PET-OMat-S (machine-learned potential) predicts that hexagonal NbWCo4 (P-6m2, no. 187) has a Voigt–Reuss–Hill shear modulus of 98.56 GPa, a VRH-averaged elastic modulus E of 256.5 GPa, an elastic stiffness c11 of 378.6 GPa, an elastic stiffness c12 of 142.9 GPa, an elastic stiffness c13 of 135.1 GPa and an elastic stiffness c33 of 351.7 GPa.
DFT-LDA predicts that W5MoN6 (P-6m2) (at 10 GPa) has a cell volume per atom of 9.7 Å³/atom.